[PBE0-D3(BJ)//ωB97X-D3(BJ)] dissociative electron ionisation of an isolated BH(PH3) molecule giving neutral B(PH3), H⁺ and 2 outgoing electrons (remark: not checked against measurements; a ground state's spin is unsure): thermodynamic threshold (T = 0 K) = 17.67 eV